Simulation summary

formula & system & method & remark & ¹⁷O quadrupole coupling constant (C_Q) [MHz] \\
\hline
am-InGaZnO4 & O atom (bonded to 2 In and 1 Zn; to 3 In and 1 Zn without the defect; 2.78 Å from the defect) at interstitial H (charge -1; as H on metal; nearest metals In at 1.8 Å, In at 1.9 Å, Ga at 3.1 Å, Ga at 3.2 Å and Zn at 3.4 Å) & HSE06 on r2SCAN geometries & such values missed their lab check; a learned potential made the glass; usually not the lowest form at this charge; includes a lasting rearrangement of the glass & 5.61 \\